First-principles data

At the PBEsol on r2SCAN+rVV10 geometries level, a free-standing ZrO₂ slab (parent phase: polar orthorhombic Pca21, orientation: (010), cation layers: 6) (c-axis polarization, NH-for-O substitution on both sides of the slab (2 per side, cell area 27 Å²)) (remark: not checked against measurements; sensitive to the arrangement of H) shows a magnitude of the difference between its faces' vacuum levels of 0.00 eV.
At the r2SCAN on r2SCAN+rVV10 geometries level, a free-standing (112) film of 8 cation layers cut from tetragonal (P42/nmc) HfO2 (indexed on a 3.6 × 3.6 × 5.2 Å cell, with 3 × (O replaced by NH) on each face per 36 Å² cell) (remark: not checked against measurements; sensitive to the arrangement of H) shows a magnitude of the difference between its faces' vacuum levels of 0.00 eV.
According to LDA on r2SCAN+rVV10 geometries, a free-standing (211) slab of antipolar orthorhombic (Pbca) Hf₀.₅Zr₀.₅O₂ with 5 cation layers (10.0 x 5.2 x 5.1 Å reference cell for hkl, interleaved Hf and Zr planes, top and bottom surfaces each with 4 H₂O adsorbed per 90 Å² cell) (remark: not checked against measurements; sensitive to the arrangement of H) has a magnitude of the difference between its faces' vacuum levels of 0.34 eV.